Q: What does scalar-relativistic r²SCAN give for the Sr–Sr pair (neutral atoms, isolated) (in the lowest electronic state located)?
A: The highest occupied molecular orbital energy at a separation of 0.7 Å is -3.44 eV, the highest occupied molecular orbital energy at a separation of 0.8 Å is -3.38 eV, the highest occupied molecular orbital energy at a separation of 0.9 Å is -3.17 eV, the highest occupied molecular orbital energy at a separation of 1 Å is -3.34 eV, the highest occupied molecular orbital energy at a separation of 1.1 Å is -3.66 eV and the highest occupied molecular orbital energy at a separation of 1.2 Å is -3.74 eV.

Task: estimate the scalar-relativistic r²SCAN result for a pair of neutral K and Lu atoms in vacuum (in the lowest electronic state located).
Answer: highest occupied molecular orbital energy at a separation of 0.7 Å -3.94 eV, highest occupied molecular orbital energy at a separation of 0.8 Å -4.03 eV, highest occupied molecular orbital energy at a separation of 0.9 Å -4.13 eV, highest occupied molecular orbital energy at a separation of 1 Å -3.98 eV, highest occupied molecular orbital energy at a separation of 1.1 Å -4.02 eV and highest occupied molecular orbital energy at a separation of 1.2 Å -3.17 eV

Q: What does scalar-relativistic r²SCAN give for a pair of neutral Cu and W atoms in vacuum (in the lowest electronic state located)?
A: The highest occupied molecular orbital energy at a separation of 0.35 Å is -5.06 eV, the highest occupied molecular orbital energy at a separation of 0.4 Å is -5.55 eV, the highest occupied molecular orbital energy at a separation of 0.45 Å is -4.87 eV, the highest occupied molecular orbital energy at a separation of 0.5 Å is -4.83 eV, the highest occupied molecular orbital energy at a separation of 0.6 Å is -4.59 eV and the highest occupied molecular orbital energy at a separation of 0.7 Å is -4.99 eV.

Q: What does scalar-relativistic r²SCAN give for a pair of neutral Cl and Ar atoms in vacuum (in the lowest electronic state located)?
A: The highest occupied molecular orbital energy at a separation of 1 Å is -2.32 eV, the highest occupied molecular orbital energy at a separation of 1.1 Å is -2.29 eV, the highest occupied molecular orbital energy at a separation of 1.2 Å is -2.26 eV, the highest occupied molecular orbital energy at a separation of 1.3 Å is -2.24 eV, the highest occupied molecular orbital energy at a separation of 1.4 Å is -2.24 eV and the highest occupied molecular orbital energy at a separation of 1.5 Å is -2.01 eV.

Q: What does scalar-relativistic r²SCAN give for a pair of neutral Ag and Sb atoms in vacuum (in the lowest electronic state located)?
A: The highest occupied molecular orbital energy at a separation of 2.4 Å is -5.32 eV.

Q: What does scalar-relativistic r²SCAN give for an isolated pair of neutral Ca and Mo atoms (lowest electronic state found)?
A: The highest occupied molecular orbital energy at a separation of 1.2 Å is -3.98 eV, the highest occupied molecular orbital energy at a separation of 1.3 Å is -4.08 eV, the highest occupied molecular orbital energy at a separation of 1.4 Å is -3.77 eV, the highest occupied molecular orbital energy at a separation of 1.5 Å is -3.55 eV, the highest occupied molecular orbital energy at a separation of 1.6 Å is -3.43 eV and the highest occupied molecular orbital energy at a separation of 1.8 Å is -3.25 eV.

Task: estimate the scalar-relativistic r²SCAN result for an isolated pair of neutral Ge and La atoms (lowest electronic state found).
Answer: highest occupied molecular orbital energy at a separation of 0.7 Å -3.65 eV, highest occupied molecular orbital energy at a separation of 0.8 Å -2.40 eV, highest occupied molecular orbital energy at a separation of 0.9 Å -3.06 eV, highest occupied molecular orbital energy at a separation of 1 Å -3.37 eV, highest occupied molecular orbital energy at a separation of 1.1 Å -3.14 eV and highest occupied molecular orbital energy at a separation of 1.2 Å -2.69 eV

Task: estimate the scalar-relativistic r²SCAN result for a pair of neutral Tc and Tl atoms in vacuum (in the lowest electronic state located).
Answer: highest occupied molecular orbital energy at a separation of 0.4 Å -2.96 eV, highest occupied molecular orbital energy at a separation of 0.45 Å -3.20 eV, highest occupied molecular orbital energy at a separation of 0.5 Å -3.91 eV, highest occupied molecular orbital energy at a separation of 0.6 Å -5.22 eV, highest occupied molecular orbital energy at a separation of 0.7 Å -4.95 eV and highest occupied molecular orbital energy at a separation of 0.8 Å -4.69 eV

Q: What does scalar-relativistic r²SCAN give for a pair of neutral K and Pd atoms in vacuum (in the lowest electronic state located)?
A: The highest occupied molecular orbital energy at a separation of 0.25 Å is -6.90 eV, the highest occupied molecular orbital energy at a separation of 0.3 Å is -6.79 eV, the highest occupied molecular orbital energy at a separation of 0.35 Å is -6.78 eV, the highest occupied molecular orbital energy at a separation of 0.4 Å is -5.21 eV, the highest occupied molecular orbital energy at a separation of 0.45 Å is -2.15 eV and the highest occupied molecular orbital energy at a separation of 0.5 Å is -2.13 eV.

Task: estimate the scalar-relativistic r²SCAN result for an isolated pair of neutral Tc and Pb atoms (lowest electronic state found).
Answer: highest occupied molecular orbital energy at a separation of 0.9 Å -4.83 eV, highest occupied molecular orbital energy at a separation of 1 Å -4.93 eV, highest occupied molecular orbital energy at a separation of 1.1 Å -4.82 eV, highest occupied molecular orbital energy at a separation of 1.2 Å -4.56 eV, highest occupied molecular orbital energy at a separation of 1.3 Å -4.36 eV and highest occupied molecular orbital energy at a separation of 1.4 Å -4.22 eV

Task: estimate the scalar-relativistic r²SCAN result for a pair of neutral F and Xe atoms in vacuum (in the lowest electronic state located).
Answer: highest occupied molecular orbital energy at a separation of 0.5 Å -2.55 eV, highest occupied molecular orbital energy at a separation of 0.6 Å -3.28 eV, highest occupied molecular orbital energy at a separation of 0.7 Å -3.39 eV, highest occupied molecular orbital energy at a separation of 0.8 Å -3.22 eV, highest occupied molecular orbital energy at a separation of 0.9 Å -3.06 eV and highest occupied molecular orbital energy at a separation of 1 Å -3.02 eV

Task: estimate the scalar-relativistic r²SCAN result for a pair of neutral Cl and Ca atoms in vacuum (in the lowest electronic state located).
Answer: highest occupied molecular orbital energy at a separation of 1.6 Å -3.03 eV, highest occupied molecular orbital energy at a separation of 1.8 Å -3.19 eV and highest occupied molecular orbital energy at a separation of 2 Å -3.41 eV

Q: What does scalar-relativistic r²SCAN give for a pair of neutral P and Ta atoms in vacuum (in the lowest electronic state located)?
A: The highest occupied molecular orbital energy at a separation of 1.2 Å is -3.94 eV, the highest occupied molecular orbital energy at a separation of 1.3 Å is -4.12 eV, the highest occupied molecular orbital energy at a separation of 1.4 Å is -3.76 eV, the highest occupied molecular orbital energy at a separation of 1.5 Å is -4.55 eV, the highest occupied molecular orbital energy at a separation of 1.6 Å is -5.03 eV and the highest occupied molecular orbital energy at a separation of 1.8 Å is -5.32 eV.

Task: estimate the scalar-relativistic r²SCAN result for a pair of neutral Be and Ru atoms in vacuum (in the lowest electronic state located).
Answer: highest occupied molecular orbital energy at a separation of 0.125 Å -5.28 eV, highest occupied molecular orbital energy at a separation of 0.15 Å -5.32 eV, highest occupied molecular orbital energy at a separation of 0.2 Å -5.37 eV, highest occupied molecular orbital energy at a separation of 0.25 Å -5.33 eV, highest occupied molecular orbital energy at a separation of 0.3 Å -5.25 eV and highest occupied molecular orbital energy at a separation of 0.35 Å -5.35 eV

Q: What does scalar-relativistic r²SCAN give for an isolated pair of neutral F and Mn atoms (lowest electronic state found)?
A: The highest occupied molecular orbital energy at a separation of 0.9 Å is -4.07 eV, the highest occupied molecular orbital energy at a separation of 1 Å is -3.82 eV, the highest occupied molecular orbital energy at a separation of 1.1 Å is -3.34 eV, the highest occupied molecular orbital energy at a separation of 1.2 Å is -4.22 eV, the highest occupied molecular orbital energy at a separation of 1.3 Å is -4.30 eV and the highest occupied molecular orbital energy at a separation of 1.4 Å is -4.38 eV.

Q: What does scalar-relativistic r²SCAN give for a pair of neutral B and K atoms in vacuum (in the lowest electronic state located)?
A: The highest occupied molecular orbital energy at a separation of 0.7 Å is -4.84 eV, the highest occupied molecular orbital energy at a separation of 0.8 Å is -4.76 eV, the highest occupied molecular orbital energy at a separation of 0.9 Å is -4.56 eV, the highest occupied molecular orbital energy at a separation of 1 Å is -4.53 eV, the highest occupied molecular orbital energy at a separation of 1.1 Å is -4.31 eV and the highest occupied molecular orbital energy at a separation of 1.2 Å is -4.16 eV.

Task: estimate the scalar-relativistic r²SCAN result for a pair of neutral Hf and Au atoms in vacuum (in the lowest electronic state located).
Answer: highest occupied molecular orbital energy at a separation of 1.6 Å -3.60 eV, highest occupied molecular orbital energy at a separation of 1.8 Å -3.69 eV, highest occupied molecular orbital energy at a separation of 2 Å -3.84 eV and highest occupied molecular orbital energy at a separation of 2.2 Å -4.06 eV

Task: estimate the scalar-relativistic r²SCAN result for an isolated pair of neutral Fe and Kr atoms (lowest electronic state found).
Answer: highest occupied molecular orbital energy at a separation of 1.2 Å -3.94 eV, highest occupied molecular orbital energy at a separation of 1.3 Å -4.00 eV, highest occupied molecular orbital energy at a separation of 1.4 Å -3.68 eV, highest occupied molecular orbital energy at a separation of 1.5 Å -3.43 eV, highest occupied molecular orbital energy at a separation of 1.6 Å -3.24 eV and highest occupied molecular orbital energy at a separation of 1.8 Å -3.56 eV

Q: What does scalar-relativistic r²SCAN give for a pair of neutral Li and Br atoms in vacuum (in the lowest electronic state located)?
A: The highest occupied molecular orbital energy at a separation of 0.35 Å is -3.09 eV, the highest occupied molecular orbital energy at a separation of 0.4 Å is -3.18 eV, the highest occupied molecular orbital energy at a separation of 0.45 Å is -3.51 eV, the highest occupied molecular orbital energy at a separation of 0.5 Å is -3.95 eV, the highest occupied molecular orbital energy at a separation of 0.6 Å is -4.43 eV and the highest occupied molecular orbital energy at a separation of 0.7 Å is -4.50 eV.

Task: estimate the scalar-relativistic r²SCAN result for a pair of neutral Al and Te atoms in vacuum (in the lowest electronic state located).
Answer: highest occupied molecular orbital energy at a separation of 0.5 Å -2.46 eV, highest occupied molecular orbital energy at a separation of 0.6 Å -3.24 eV, highest occupied molecular orbital energy at a separation of 0.7 Å -2.68 eV, highest occupied molecular orbital energy at a separation of 0.8 Å -2.77 eV, highest occupied molecular orbital energy at a separation of 0.9 Å -3.05 eV and highest occupied molecular orbital energy at a separation of 1 Å -3.26 eV